Calculated properties

r²SCAN+U predicts that MgCrF5 in P2_1/c, #14 has a n(Cr 3d) per atom summed over filled states of 3.8, a DOS-weighted average of E − E_VBM over occupied Cr 3d states of -2.24 eV, a n(F 2p) per atom summed over filled states of 5.7 and a DOS-weighted average of E − E_VBM over occupied F 2p states of -3.82 eV. As measured, NaMnO2 (Pmmn) has a density of 4.2 g/cm³ (β). r²SCAN+U predicts that β-sodium manganese(III) oxide has an E above hull of 0.0 meV/atom and a ρ of 4.23 g/cm^3.